Computed values

With PBE+D3(BJ), we obtain for B2SbP (#115) a BP–BSb mixing energy (F-43m endmembers as reference) of 131.8 meV per atom.